Simulation summary

At the DFT-r2SCAN level, GePbSi2C3Sn [No. 6] shows a Si–neighbour distance averaged over the 2 closest atoms of 1.946 Å and a Pb–neighbour distance averaged over the 2 closest atoms of 2.274 Å.